First-principles data

Task: estimate the r2SCAN+rVV10 with HSE06 band edges result for Pnnm PtGe2(110) on F-43m BAs(110) (remark: this method failed a lab check: a barrier's change between two metals on one substrate).
Answer: electron barrier 1.47 eV and hole barrier 0.284 eV

Q: What does r2SCAN+rVV10 give for cubic AuZn (110)/orthorhombic YFeO₃ (100) (remark: this method failed a lab check: work of separation)?
A: The work of separation is 1.17 J/m².

Task: estimate the r2SCAN+D4 result for cubic GeTe (Fm-3m).
Answer: formation energy -0.01 eV/atom
Measurements on GeTe (R3m) find a formation enthalpy of -32.64 kJ/mol (298 K).

Task: estimate the r2SCAN+rVV10 result for cubic Ni₃Ge (110)/tetragonal MoO₂ (100), lattice match 2.
Answer: work of separation 2.00 J/m², shortest distance across 1.85 Å and contact potential -1.89 eV

Task: estimate the r2SCAN+rVV10 result for Fm-3m KF(100) on F-43m BN(110).
Answer: work of separation 0.709 J/m², shortest distance across 1.52 Å and interface dipole -4.19 eV

Task: estimate the r2SCAN+rVV10 result for orthorhombic Pd₃Te₂ (010)/bcc W (110).
Answer: work of separation 3.29 J/m², shortest distance across 2.57 Å and contact potential -0.134 eV

Q: What does r2SCAN+rVV10 give for PdTe₂/1L-GeS?
A: The unrelaxed work of separation is 0.354 J/m², the spacing is 3.15 Å, the work function of the contact is 4.79 eV and the change of vacuum level on adding the sheet is -0.160 eV.

Task: estimate the r2SCAN+rVV10 with HSE06 band edges result for a hexagonal Mg (0001) contact on cubic ZnS (110) (remark: this method failed a lab check: a barrier's change between two metals on one substrate).
Answer: electron barrier 1.20 eV and hole barrier 2.21 eV
As measured, Mg on ZnS has a Schottky barrier for electrons of 0.82 eV (300 K).

Q: What does r2SCAN+rVV10 with HSE06 band edges give for GaGeTe on BiOBr (remark: this method failed a lab check: barrier for holes)?
A: The hole barrier from the lower sheet into the upper is -2.59 eV.

Q: What does r2SCAN+rVV10 give for tetragonal CuAlSe₂ (101)/rhombohedral YOF (0001)?
A: The work of separation is 0.511 J/m², the shortest distance across is 1.73 Å and the interface dipole is 1.61 eV.

Q: What does r2SCAN+rVV10 give for P63/mmc Mg(10-10) on R-3m ScAlCO(01-12)?
A: The shortest distance across is 2.11 Å and the interface dipole is 0.853 eV.

Task: estimate the r2SCAN+rVV10 result for cubic RuAl (110)/orthorhombic BeSiN₂ (010) (remark: this method failed a lab check: work of separation).
Answer: work of separation 2.48 J/m²